Computed values

chromium nitride (I4/mmm), +2.4% biaxial strain in the (001) plane / DFT-PBE / largest spin moment on one atom 2.444 μB / energy relative to the unstrained cell 18.88 meV/atom / mean in-plane stress, positive in tension 13.77 GPa [measured: unstrained CrN (NaCl type): ordered moment = 2.4 μB (for Cr, low temperature, neutron diffraction)]